Calculated properties

r²SCAN+rVV10 gives a shorted capacitor of tetragonal (P4mm) BaTiO3 (001) on SrO-ended SrRuO3(001) and under Pt(001) (17 cation planes thick, ending in TiO2, cubic perovskite SrRuO3 and fcc Pt strained to fit the film, abrupt single-domain model, polarized away from the top interface, reached by spontaneous reversal from the opposite polarity) (remark: not checked against measurements) an out-of-plane strain εzz in the middle of the film (vs. bulk at the same in-plane lattice constants) of -0.3 % and a mean out-of-plane polar cation–anion displacement δz in the bulk crystal of 0.14 Å.

r²SCAN+rVV10 gives a wurtzite ZnO(0001) film sandwiched between N-terminated HfN(111) electrodes under short-circuit conditions (single-domain slab with 8 cation planes, HfN in the NaCl structure strained to fit it, atomically abrupt interfaces) (remark: not checked against measurements; an electrode reconstructed) an out-of-plane strain εzz in the middle of the film (vs. bulk at the same in-plane lattice constants) of 0.2 %.